Computed values

r²SCAN+rVV10 predicts that one Sb atom on free-standing monolayer 1H-MoSe2 with two Se vacancies, one in each face and as close as they can be (where it lands) has a net atomic charge of Sb from Bader analysis of 0.06 e, a Hirshfeld-partitioned spin magnetization on Sb of 0.21 μB, a total magnetization of 1 μB and a minimum Sb–Mo distance of 2.75 Å.
r²SCAN+rVV10 gives lone antimony adatom on suspended monolayer graphene with a single C vacancy whose 3 bordering atoms are all nitrogen substitutionals (at its final position after adsorption) a net atomic charge of Sb from Bader analysis of 1.15 e, a Hirshfeld-partitioned spin magnetization on Sb of 0.80 μB, a total magnetization of 2 μB and a minimum Sb–N distance of 2.15 Å.
r2SCAN gives interstitial Sb in amorphous Al2O3 (charge state +3, averaged over the lowest-energy site in each cell) (remark: a learned potential made the glass) a net atomic charge of Sb from Bader analysis of 1.97 e and a total magnetization of 0 μB.
r²SCAN+rVV10 gives one Sb atom on freestanding single-layer h-BN with an isolated N monovacancy (adatom arriving from the upper side, at its relaxed position) a net atomic charge of Sb from Bader analysis of 0.16 e, a Hirshfeld-partitioned spin magnetization on Sb of 0.00 μB, a total magnetization of 0 μB and a minimum Sb–B distance of 2.22 Å.
r2SCAN gives Sb on In's site at the antiphase boundary on (110) in InP (space group F-43m) (after sliding sideways from the ideal structure, charge 0) a Q_Bader(Sb), site nearest the fault plane of 0.32 e, a d_NN(Sb), site closest to fault plane of 2.559 Å, a Bader charge of Sb far from the fault of 0.77 e, a Sb nearest-neighbour distance far from the fault plane of 2.673 Å and a ΔV_rel at a site remote from the fault plane of 11.1 Å³.
r2SCAN gives Sb_N at the (10-10) IDB* inversion domain boundary in hexagonal GaN (space group P63mc) (defect charge of 0) a Q_Bader(Sb), site nearest the fault plane of -0.76 e, a d_NN(Sb), site closest to fault plane of 2.353 Å, a Bader charge of Sb far from the fault of -0.70 e, a Sb nearest-neighbour distance far from the fault plane of 2.366 Å and a ΔV_rel at a site remote from the fault plane of 24.5 Å³.
r2SCAN predicts that substitutional Sb on the N site at the (11-20) prismatic stacking fault in hexagonal AlN (space group P63mc) (1/2[1-101] shift, net charge 0 in units of the elementary charge) has a Q_Bader(Sb), site nearest the fault plane of -2.17 e, a d_NN(Sb), site closest to fault plane of 2.368 Å, a Bader charge of Sb far from the fault of -2.20 e, a Sb nearest-neighbour distance far from the fault plane of 2.362 Å and a ΔV_rel at a site remote from the fault plane of 24.3 Å³.
r2SCAN gives a pair made of Sb at the Sn position and Al at the Sn position in rutile SnO2 (charge 0, atom: Sb with 6 O at 1.99 to 2.03 Å, part of the defect) a net Bader charge on Sb in the ground state of 3.03 e.
r²SCAN+rVV10 gives Sb (single atom) / free-standing pristine 1L 1T-PtSe2 (adsorption geometry, approach from the underside) a net atomic charge of Sb from Bader analysis of 0.67 e, a Hirshfeld-partitioned spin magnetization on Sb of 0.43 μB, a total magnetization of 1 μB, a minimum Sb–Se distance of 2.54 Å and a minimum Sb–Pt distance of 2.61 Å.
r2SCAN predicts that antimony on the ruthenium sublattice at the γ_us configuration for (10-10) slip by 1/3[-12-10] in hexagonal Ru (space group P63/mmc) has a Q_Bader(Sb), site nearest the fault plane of 0.39 e, a d_NN(Sb), site closest to fault plane of 2.574 Å, a Bader charge of Sb far from the fault of 0.42 e, a Sb nearest-neighbour distance far from the fault plane of 2.706 Å and a ΔV_rel at a site remote from the fault plane of 6.0 Å³.
r²SCAN+rVV10 predicts that single Sb atom on freestanding 1H-phase WSe2 monolayer with two Se vacancies on opposite faces at nearest sites (at its final position after adsorption) has a net atomic charge of Sb from Bader analysis of 0.04 e, a Hirshfeld-partitioned spin magnetization on Sb of 0.23 μB, a total magnetization of 1 μB and a minimum Sb–W distance of 2.76 Å.
r2SCAN predicts that antimony on a silicon site at a coherent twin boundary (CTB) on (111) in cubic SiC (space group F-43m) (twinned by rotation, not reflection, net charge +1) has a Q_Bader(Sb), site nearest the fault plane of 1.76 e, a d_NN(Sb), site closest to fault plane of 2.062 Å, a Bader charge of Sb far from the fault of 1.76 e and a Sb nearest-neighbour distance far from the fault plane of 2.06 Å.
r2SCAN predicts that an extra antimony atom in CH2-bridged organosilicate glass (SiCOH) with a CH2 bridge fraction of 0.25 (q = 0, cell-to-cell mean) (remark: the glass is a bond-switching model) has a Bader charge of Sb in the initial-state minimum before the hop of 0.73 e, a net spin moment at the start of migration of 1 μB, a NN distance of Sb (initial state, IS, of the migration path) of 1.72 Å and a strain energy of the glass in the initial state of migration of 4.65 eV.
r²SCAN (VASP) predicts that Sb on Ge's site at the extrinsic stacking fault on (111) in Ge (space group Fd-3m) (charge 0, with its carrier, as in a heavily doped crystal) has a Q_Bader(Sb), site nearest the fault plane of 0.0 e, a minimum Sb–Ge separation for the site nearest the fault plane of 2.626 Å, a Sb off-site displacement (site nearest the fault plane) of 0.01 Å, a Bader charge of Sb far from the fault of 0.0 e, a minimum Sb–Ge distance far from the fault plane of 2.635 Å and an off-center displacement of Sb far from the fault of 0.00 Å.
r²SCAN (VASP) predicts that Sb on Si's site at the coherent twin boundary on (111) in Si (space group Fd-3m) (charge 0, with its carrier, as in a heavily doped crystal) has a Q_Bader(Sb), site nearest the fault plane of -0.4 e, a minimum Sb–Si separation for the site nearest the fault plane of 2.562 Å, a Sb off-site displacement (site nearest the fault plane) of 0.00 Å, a Bader charge of Sb far from the fault of -0.4 e, a minimum Sb–Si distance far from the fault plane of 2.561 Å and an off-center displacement of Sb far from the fault of 0.00 Å.
r²SCAN+rVV10 gives single Sb atom on freestanding monolayer 1H-WS2 with one W and three adjacent S atoms removed from the upper face (adatom arriving from the upper side, at its relaxed position) a net atomic charge of Sb from Bader analysis of 0.28 e, a Hirshfeld-partitioned spin magnetization on Sb of 0.03 μB, a total magnetization of 1 μB and a minimum Sb–W distance of 2.76 Å.